Simulation summary

rhombohedral TiCrC2 (R-3m), uniaxially strained by -1.2% along [0001] / DFT-PBE / density of states within about 0.2 eV of the Fermi level 0.547 states/eV per atom / mean Fermi velocity 2.664 10⁵ m/s / energy relative to the unstrained cell 1.994 meV/atom / uniaxial stress, positive in tension -5.597 GPa
hexagonal MoVS4 (P-6m2), +2% (0001) biaxial strain / rev-vdW-DF2 / density of states within about 0.2 eV of the Fermi level 0.326 states/eV per atom / spin polarisation near the Fermi level -46.96 % / largest spin moment on one atom 0.719 μB / energy relative to the unstrained cell 10.09 meV/atom / mean in-plane stress, positive in tension 4.673 GPa